Calculated properties

monoclinic La2Y3Au4 in No. 14
functional: r2SCAN
resistivity–mean free path product along the worst axis: 35.5 ×10⁻¹⁶ Ω m²

hexagonal CaPd2Zn3 in No. 191
functional: r2SCAN
resistivity–mean free path product along the worst axis: 13.8 ×10⁻¹⁶ Ω m²